DFT results

Within DD-RSH-CAM, tetragonal Rb3MnH5 in I4/mcm, #140 (remark: not the ground state) is found to have a calculated largest energy gap near the Fermi level of 5.190 eV, a calculated E_LUMO − E_HOMO of 5.190 eV and a largest atomic spin magnetic moment of 3.976 μB.
cubic K2YO6I in Fm-3m, #225 was studied in MACE-MPA-0 (machine-learned potential), where its formation energy per atom equals -1.87 eV atom⁻¹.
A Ge-on-As substitution (Ge(As)) (4-fold site) in monoclinic SrNiAs2 in C2/c, #15 (substituted fraction x = 1/16) was studied in r²SCAN, where its substitution energy E_sub equals 0.54 eV.
The (11-20) surface of HgSbAs in P3m1 (9.9 Å film) was studied in HSE06, where its calculated band gap equals 0.75 eV.
The (101) face of tetragonal Al8Si in I4/mmm, #139 (3.6 Å thin film) was studied in HSE12 (remark: doubtful: it includes the strain energy of another functional's geometry), where its E_surf equals 1.14 J m⁻².
rhombohedral Pb4SnS2Se3 in R-3m, #166 was studied in SevenNet-0 (machine-learned potential), where its bulk modulus B equals 46 GPa.
Within HSE06, the (010) surface of Al5As3Sb2 in Imm2 (10.4 Å film) is found to have a calculated minimum direct band gap of 1.596 eV.
Within PBEsol+DMFT, Ta2Cr3Fe in R-3m is found to have a calculated band gap of 0.00 eV.
The (110) face of tetragonal Nb8Au in I4/mmm, #139 (6.8 Å thin film) was studied in r²SCAN+SOC, where its E_vac − EF equals 4.52 eV.
A neutral missing Sr atom (V(Sr)) (4-fold site) in orthorhombic Sr5Ag2In in Fmmm, #69 (cell size N_atoms = 32) was studied in MS-PBEl, where its density of states within about 0.4 eV of the Fermi energy equals 0.734 states/eV per atom.
Within r²SCAN, a neutral missing Ti atom (V(Ti)) in cubic Ti3Si in Pm-3n, #223 (cell size N_atoms = 32) is found to have an average outward displacement of the defect's nearest neighbors of -0.010 angstrom and a max. displacement of host atoms of 0.350 angstrom.
Within PBEsol+DMFT, MgCd2CuO4 in Cmmm is found to have a long-time d-shell moment in the paramagnet (maximum over sites) of 0.870 μB and a largest instantaneous d-electron local moment of 0.948 μB.
Within r²SCAN+SOC, neutral antisite P on the N sublattice (P(N)) in orthorhombic In4NP3 in Pmm2, #25 (cell size N_atoms = 32) is found to have a calculated E_LUMO − E_HOMO of 0.159 eV.
The (010) surface of UFeSi in Pnma (7.7 Å film) was studied in r²SCAN (remark: doubtful), where its E_surf equals 1.77 J m⁻².
The (010) face of orthorhombic Ca6Pd5Ag in Cmmm, #65 (14.9 Å thin film) was studied in r²SCAN+SOC (remark: doubtful: it includes the strain energy of another functional's geometry), where its E_surf equals 0.78 J m⁻².
Within HSE06, a (110)-oriented slab of Sc3Pd2Zn (thickness of about 9 Å, with substitution of the outermost Pd by Cu) is found to have an E_vac − EF of 3.61 eV.